Au5Sn [R32], +4.5% shear strain between [0001] and [1-100]; r²SCAN; D(E) averaged from about 0.2 eV below to about 0.2 eV above EF 0.273 states/eV per atom; shear stress 1.308 GPa
CeCoGeH [P4/nmm], (110) plane strained biaxially by -1.6%; GGA-PBEsol (remark: doubtful: the average over energy may be far from the value at the Fermi level itself, and can even change the other way); D(E) averaged from about 0.2 eV below to about 0.2 eV above EF 1.204 states/eV per atom
Sr2Os4GeP3 [Amm2], at 3 gigapascals; r²SCAN; D(E) averaged from about 0.2 eV below to about 0.2 eV above EF 0.352 states/eV per atom
zinc-blende CoN, (110) plane strained biaxially by +1%; GGA-PBEsol; D(E) averaged from about 0.2 eV below to about 0.2 eV above EF 0.723 states/eV per atom; Fermi velocity averaged over the Fermi surface 4.941 10⁵ m/s; energy relative to the unstrained structure 1.416 meV atom⁻¹; average in-plane normal stress (+ tensile, − compressive) 2.800 GPa
LaPdSi2 [Cmcm]; LDA; D(E) averaged from about 0.2 eV below to about 0.2 eV above EF 0.416 states/eV per atom
LiFeO2 [I4_1/amd]; GGA-PBEsol; D(E) averaged from about 0.2 eV below to about 0.2 eV above EF 0.648 states/eV per atom; electron spin polarization in an energy window around EF -48.10 %; maximum atom-resolved spin moment 2.675 μ_B; vs experiment: ordered moment = 4.5 μB (tetragonal, for Fe, 77 K)
TiAl2 [Pmmn]; rSCAN; D(E) averaged from about 0.2 eV below to about 0.2 eV above EF 0.637 states/eV per atom
MoSiO2 [P3m1]; HSE; D(E) averaged from about 0.2 eV below to about 0.2 eV above EF 0.196 states/eV per atom; Fermi velocity averaged over the Fermi surface 7.424 10⁵ m/s
WC-type MoP, shear strain of +3.6% between the [11-20] and [0001] directions; v2-sregTM; D(E) averaged from about 0.2 eV below to about 0.2 eV above EF 0.400 states/eV per atom; Fermi velocity averaged over the Fermi surface 6.030 10⁵ m/s
Sn [Pm-3n]; HSE (remark: doubtful: the k-mesh, or the interpolation on it, may be too coarse); D(E) averaged from about 0.2 eV below to about 0.2 eV above EF 0.500 states/eV per atom
MnP-type IrSi, +1.5% [010] uniaxial strain; GGA-PBEsol; D(E) averaged from about 0.2 eV below to about 0.2 eV above EF 0.464 states/eV per atom; energy relative to the unstrained structure 0.939 meV atom⁻¹; uniaxial tensile stress (negative in compression) 1.407 GPa
AgLiMnAsTe4 [I-4]; LAK; D(E) averaged from about 0.2 eV below to about 0.2 eV above EF 0.099 states/eV per atom; electron spin polarization in an energy window around EF -42.61 %; maximum atom-resolved spin moment 4.239 μ_B
TiMoCo [P3m1]; mBEEF; D(E) averaged from about 0.2 eV below to about 0.2 eV above EF 1.181 states/eV per atom; Fermi velocity averaged over the Fermi surface 2.467 10⁵ m/s; electron spin polarization in an energy window around EF 3.59 %; maximum atom-resolved spin moment 1.602 μ_B
LaGeTeO6 [P312]; r²SCAN+rVV10 (remark: doubtful: the average over energy may be far from the value at the Fermi level itself, and can even change the other way); D(E) averaged from about 0.2 eV below to about 0.2 eV above EF 0.490 states/eV per atom
MgCu5Sn [P4/mmm]; GGA-PBEsol; D(E) averaged from about 0.2 eV below to about 0.2 eV above EF 0.319 states/eV per atom
MnRhCoAl [F-43m]; r²SCAN; D(E) averaged from about 0.2 eV below to about 0.2 eV above EF 0.494 states/eV per atom; Fermi velocity averaged over the Fermi surface 2.459 10⁵ m/s; electron spin polarization in an energy window around EF 21.86 %; isotropic shear modulus μ (Hill approximation) 103.6 GPa; polycrystalline Young's modulus (Hill) 258.8 GPa; elastic tensor component C11 266.7 GPa
Hf3SiC [Cmcm], (001) plane strained biaxially by -1.6%; BLYP; D(E) averaged from about 0.2 eV below to about 0.2 eV above EF 0.547 states/eV per atom
Sc4P3S [Cmmm], (100) plane strained biaxially by -1.6%; r²SCAN; D(E) averaged from about 0.2 eV below to about 0.2 eV above EF 0.205 states/eV per atom; energy relative to the unstrained structure 6.726 meV atom⁻¹; average in-plane normal stress (+ tensile, − compressive) -3.753 GPa
Ba3Ge4 [Immm]; WC; D(E) averaged from about 0.2 eV below to about 0.2 eV above EF 0.547 states/eV per atom
Nb8Au [I4/mmm], (001) plane strained biaxially by +2%; OFR2; D(E) averaged from about 0.2 eV below to about 0.2 eV above EF 0.912 states/eV per atom
SbNiF6 [R-3], at 3 gigapascals; LDA; D(E) averaged from about 0.2 eV below to about 0.2 eV above EF 0.360 states/eV per atom; electron spin polarization in an energy window around EF -46.29 %; maximum atom-resolved spin moment 1.466 μ_B
Au3AgSn3 [Cm]; GGA-PBEsol; D(E) averaged from about 0.2 eV below to about 0.2 eV above EF 0.354 states/eV per atom
BaSrScTiO6 [F-43m]; BLYP; D(E) averaged from about 0.2 eV below to about 0.2 eV above EF 0.622 states/eV per atom
Sc3CoCu2Al3 [P-62m]; AM05; D(E) averaged from about 0.2 eV below to about 0.2 eV above EF 0.914 states/eV per atom
HfTiZr4Si4 [P4/m]; HISS; D(E) averaged from about 0.2 eV below to about 0.2 eV above EF 0.534 states/eV per atom
Pd2Au2Al [I4/mmm]; SCAN; D(E) averaged from about 0.2 eV below to about 0.2 eV above EF 0.281 states/eV per atom
SnMoTe4 [Cm]; rev-vdW-DF2; D(E) averaged from about 0.2 eV below to about 0.2 eV above EF 0.571 states/eV per atom
In4C3 [R-3m]; SCAN; D(E) averaged from about 0.2 eV below to about 0.2 eV above EF 0.030 states/eV per atom
hcp Cu [P63/mmc]; optB88-vdW; D(E) averaged from about 0.2 eV below to about 0.2 eV above EF 0.315 states/eV per atom; Fermi velocity averaged over the Fermi surface 10.04 10⁵ m/s; isotropic shear modulus μ (Hill approximation) 49.88 GPa; polycrystalline Young's modulus (Hill) 134.8 GPa; total energy with respect to the face-centered cubic phase 5.67 meV atom⁻¹; Poisson's ratio (Hill) 0.352; vs experiment: Cu (Fm-3m): shear modulus = 48 GPa (polycrystal, 293 K); Cu (fcc, Fm-3m): Young's modulus = 120 GPa, Poisson's ratio = 0.33 (approximate)
hexagonal WC [P-6m2], (11-20) plane strained biaxially by -1.5%; HSEsol; D(E) averaged from about 0.2 eV below to about 0.2 eV above EF 0.097 states/eV per atom; energy relative to the unstrained structure 15.02 meV atom⁻¹; average in-plane normal stress (+ tensile, − compressive) -15.96 GPa
RuCu2Al3 [P-3m1]; r²SCAN; D(E) averaged from about 0.2 eV below to about 0.2 eV above EF 0.291 states/eV per atom; isotropic shear modulus μ (Hill approximation) 73.03 GPa; polycrystalline Young's modulus (Hill) 190.5 GPa; elastic tensor component C11 301.9 GPa; elastic tensor component C12 109.8 GPa; elastic tensor component C13 82.15 GPa
Ni2CuAl5 [P2], on the lattice of Ni2AgAl5; r²SCAN; D(E) averaged from about 0.2 eV below to about 0.2 eV above EF 0.317 states/eV per atom